Calculated properties

NbPt9Zn2 (P4/mmm), Li substituting for Zn, 1 in 4; PET-MAD-S 1.6 (machine-learned potential); substitution energy -0.27 eV
Ge2HfN8Si3 (R-3m), Sn atom occupying a Si lattice site (Sn_Si), substitution level 1/6; GGA-PBEsol (remark: doubtful: two programs disagree under PBEsol); substitution energy 3.76 eV
(100)-oriented O4TaW surface (Pmn2_1), d_slab = 4.1 Å; GGA-PBEsol; surface energy σ 1.81 J m⁻²
CF2Ti2 MXene, neutral C vacancy (V_C), 35-atom supercell; PBEsol+DMFT; largest lasting magnetic moment of any d shell in the paramagnetic regime 0.266 μB; largest instantaneous d-electron local moment 1.522 μB
Rh3Zn2Zr (P-3m1), Nb atom occupying a Zr lattice site (Nb_Zr), substitution level 1/6; r²SCAN; unit cell dimension a 4.362 Å; cell parameter along the c axis 10.63 Å; average distance from the dopant site to its 14 nearest neighbors 2.836 Å; volume change per atom -0.545 %
AgHg3Nb6 (Amm2); LDA; density of states within about 0.4 eV of the Fermi energy 0.639 states/eV per atom
Au4InSb3 (Cm); r²SCAN (remark: doubtful: it includes the strain energy of another functional's geometry); heat of formation -0.05 eV atom⁻¹
YSc2N3 (Cmcm), S substituting for N (next to 4 Sc and 1 Y), 1 in 18; rev-vdW-DF2; calculated widest DOS gap near the Fermi level E_F 0.579 eV; calculated energy separation between the highest filled and lowest empty states 0.000 eV
(111)-oriented CuSn2 surface (Fm-3m), d_slab = 11.1 Å; HSE06; calculated electronic band gap 0.00 eV
Ba2CoSi2O7 (P-421m), Sr substituting for Ba, 12.5% Sr; PBEsol+DMFT; largest lasting magnetic moment of any d shell in the paramagnetic regime 2.885 μB; largest instantaneous d-electron local moment 2.905 μB
Al4CoCu (P3m1), neutral antisite Cu on the Al sublattice (Cu_Al) (next to 6 Al, 3 Co and 3 Cu), 24-atom supercell; LDA (remark: doubtful); total magnetization of the cell 1.967 μB
(001)-oriented AgMnSnTe3 surface (P2_1/m), d_slab = 9.3 Å; r²SCAN (remark: doubtful: it includes the strain energy of another functional's geometry); surface energy σ 0.05 J m⁻²